Computed values

compound; space group; theory; E_f [eV/atom]
orthorhombic La3Rh2Au2Ge4; Immm, no. 71; r²SCAN; -1.0